Simulation summary

- Mn3GeO8 (#65): mBJ calculated offset of the smallest direct gap above Eg from the modified Becke–Johnson (mBJ) potential 0.00 eV